DFT results

crystal & symmetry & system & functional & remark & result \\
\hline
Si & Fd-3m & interstitial La at the 90° Shockley partial, Burgers vector 1/6⟨112⟩, line along ⟨110⟩, glide plane (111), core structure: glide set, with the double-period reconstruction, one defect per 15.4 Å of line & DFT-r2SCAN & - & distance from La to its nearest atom (in the bulk, charge +1) 2.91 Å; Löwdin charge of La (in the bulk, charge +1) 0.60 e \\
La interstitial in a-TiO$_{2}$ & - & charge +3, mean over cells' lowest sites & DFT-r2SCAN & this method missed its lab check; a learned potential made the glass & distance from La to its nearest atom 2.36 Å \\
one La atom inserted into an a-C:H network containing 36% hydrogen & - & charge 0, mean over cells' lowest sites & DFT-r2SCAN & this method missed its lab check; the glass is a bond-switching model & distance from La to its nearest atom 2.31 Å \\